Simulation summary

Within HSE06, wurtzite AlN with 2.08% Be on the cation sublattice and 2.08% O on the anion sublattice (stress-free, Al₄₇BeN₄₇O SQS supercell, one configuration) (remark: the same calculation in r2SCAN+rVV10 missed its lab check) is found to have a k_t² of 7.2 %.

Within ωB97M(2)//PBE0-D3(BJ), the gas-phase reaction As(NMe2)3 + H2O → As(NMe2)2(OH) + HNMe2 (remark: not checked against measurements) is found to have an enthalpy change of the reaction at 298 K of -17.0 kJ mol⁻¹.